Computed values

Mg$_2$CaP$_2$ (P$\bar{3}$m1, #164), start: r²SCAN / GW (G₀W₀@r2SCAN) / calculated bandgap energy: 2.6 eV
Zn$_3$CaO$_4$ (Cm, #8) / DFT (r2SCAN) / net magnetization: 0.0 μ_B/atom